Calculated properties

[DFT (PBEsol)] MgAgScTe3 (Cm): energy of formation = -0.65 eV/atom